formula  symmetry  method  minimum first-shell coordination distance d_min of Ta [Å]  first-shell Ta bond distance (max.) [Å]
TaNiPt  C2/m  r2SCAN  2.506  2.825
Ta5Ru  C2/m  r2SCAN  2.775  3.314